First-principles data

r2SCAN+rVV10 with HSE06 band edges predicts that HfSe3(001) contacted by CuAu3(100) (remark: this method failed a lab check: a barrier's change between two metals on one substrate) has a Φ_Bn of 0.116 eV and a Φ_Bp of 0.710 eV.

r2SCAN+rVV10 gives monolayer WSe2 supported on NiSi2(110) an ideal work of separation (unrelaxed) of 0.363 J m-2, a monolayer–substrate separation of 3.38 Å, a work function Φ of the contact of 4.94 eV and a shift of the vacuum level caused by the 2D overlayer of -0.232 eV.

r2SCAN+rVV10 predicts that ScVO4(100) covered by Ba2ZrO4(110) has an interface separation energy of 1.29 J m-2, a shortest nearest-neighbor distance across the interface of 1.78 Å and an interface dipole of -1.14 eV.

r2SCAN+rVV10 with HSE06 band edges predicts that Rb2Te(111) on Ge(111) has a hole barrier from the film into the substrate of -2.38 eV and an electron barrier from the substrate into the film of -0.526 eV.

r2SCAN+rVV10 with HSE06 band edges gives F-43m TbNiSb(110) on I-42d CuInS2(110) (remark: 4f levels left out) a hole barrier from the film into the substrate of 0.726 eV and an electron barrier from the substrate into the film of -0.0154 eV.

HSE06 with r2SCAN's spin-orbit shift predicts that BiOI on InSe has a computed bandgap of the bottom layer of 2.39 eV and a computed bandgap of the top layer of 2.01 eV.

r2SCAN+rVV10 predicts that Ga3AlN4(013) surface (Pm) has a surface energy σ of 2.31 J m-2.

r2SCAN+rVV10 gives BeSe(110) covered by Pt(111), lattice match 2 a shortest nearest-neighbor distance across the interface of 2.22 Å and an interface dipole of 1.02 eV.

r²SCAN gives Ti3VC4 (Cmmm) a density of 5.14 g/cm3, a formation energy ΔE_cp relative to the most competing phases of 14 meV/atom, a cohesive energy (E_coh) of 7.02 eV atom⁻¹ and an electronic DOS g(E_F) of 0.29 per eV per atom.

r2SCAN+rVV10 predicts that ZnGa2Se4(001) covered by Au(100) has a shortest nearest-neighbor distance across the interface of 2.54 Å and an interface dipole of -0.578 eV.

r2SCAN+rVV10 predicts that Cu(110) covered by TaSb2(10-1), lattice match 4 has an interface separation energy of 1.90 J m-2, a shortest nearest-neighbor distance across the interface of 2.45 Å and a contact potential difference Φ(film) − Φ(substrate) of 0.372 eV.

r2SCAN+rVV10 gives CuAlSe2(110) covered by Fe(110) (remark: this method failed a lab check: work of separation) an interface separation energy of 2.09 J m-2.

r2SCAN+rVV10 predicts that Rb2HgO2(001) covered by cubic ZnS(110), lattice match 2 has an interface separation energy of 0.170 J m-2, a shortest nearest-neighbor distance across the interface of 3.35 Å and an interface dipole of 0.451 eV.

r2SCAN+rVV10 predicts that Ba2SnO4(001) covered by HfTe3(001) (remark: this method failed a lab check: work of separation) has an interface separation energy of 0.390 J m-2.

r2SCAN+rVV10 gives P21/c ZrO2(11-1) on P63mc CdSe(10-10) an interface separation energy of 0.648 J m-2, a shortest nearest-neighbor distance across the interface of 2.37 Å and an interface dipole of -0.713 eV.

HSE06 + SOC gives the GaSb–AlSb0.875As0.125 heterointerface, coherently strained to (001)-oriented InAs an electron barrier from the first layer into the second layer of 0.365 eV, a hole barrier from the first layer into the second layer of 0.522 eV, a computed bandgap of the first layer of 0.610 eV and a computed bandgap of the second layer of 1.50 eV.